At the rSCAN level, Cu2CdSiSe4 [No. 121] (remark: doubtful: it includes the strain energy of another functional's geometry) shows a formation energy of -0.47 eV per atom.
At the PBEsol level, SnGe5 [No. 11] shows a formation energy of 0.03 eV per atom.
At the rMS-RPBEl level, TiNb3C3 [R3m] (remark: doubtful: it includes the strain energy of another functional's geometry) shows a formation energy of -0.62 eV per atom.
At the PET-OMat-S (machine-learned potential) level, Ag4Sn [R-3m] shows a formation energy of 0.05 eV per atom.
According to HSE06, KLiZnS2 [No. 119] has a formation energy of -1.24 eV per atom.
According to mBEEF, FeCo4Pt [No. 191] (remark: doubtful: it includes the strain energy of another functional's geometry) has a formation energy of -0.13 eV per atom.
At the PBEsol level, MnCo2Pt4Ni [No. 10] shows a formation energy of -0.12 eV per atom.
According to PET-OMat-S (machine-learned potential), Rh2Pd [No. 164] has a formation energy of 0.04 eV per atom.
At the r2SCAN level, Ge6Si3C [No. 119] shows a formation energy of 0.25 eV per atom.
At the PBEsol level, Co2PdPtFe8 [No. 12] shows a formation energy of 0.05 eV per atom.
According to PBEsol, Ti3AsO2 [No. 164] has a formation energy of -1.84 eV per atom.
At the rev-vdW-DF2 level, AlB2N3 [No. 164] shows a formation energy of -0.59 eV per atom.
At the PBEsol level, strontium metaniobate (SrNb2O6) [No. 51] shows a formation energy of -2.90 eV per atom.
According to HSE06, Zr3NbCN3 [Amm2] has a formation energy of -1.49 eV per atom.
According to PBEsol, Sn2GeTeSe3 [P1] (P1 order with 46% unlike pairs) has a formation energy of -0.27 eV per atom.
At the r2SCAN level, Mg3La3RuPd2 [No. 189] shows a formation energy of -0.49 eV per atom.
According to PBEsol, CrBiSe2 [No. 166] has a formation energy of -0.36 eV per atom.
According to PBEsol, UV2 [No. 191] has a formation energy of 0.51 eV per atom.
At the PBEsol level, Mn2CoPt2Pd3 [No. 38] shows a formation energy of -0.16 eV per atom.
At the HSE06 level, ScRuAl5 [No. 123] shows a formation energy of -0.61 eV per atom.
At the HSE06 level, Be2C3 [No. 58] shows a formation energy of 0.32 eV per atom.
According to r2SCAN, K3GaH2F4 [No. 12] has a formation energy of -2.13 eV per atom.
According to r2SCAN, SrPdNiGa5 [No. 44] has a formation energy of -0.51 eV per atom.
At the LDA level, C2H6Cl5TaS [No. 36] (remark: doubtful: it includes the strain energy of another functional's geometry) shows a formation energy of -0.79 eV per atom.